Calculated properties

Compound; Case; Functional; Remark; Work function difference (coated minus uncoated) [eV]
adsorbate-free Cu(111) surface; ordered monolayer of the phosphonic acid C12H27O3P (R-PO(OH)2 → RPO3* + H2, R = dodecyl), areal density 4.55 nm⁻², 1-molecule supercell; optB88-vdW on rev-vdW-DF2 geometries; "this kind of calculation missed its lab check; such changes were mostly too negative; noisy by about 0.05 eV"; -1.13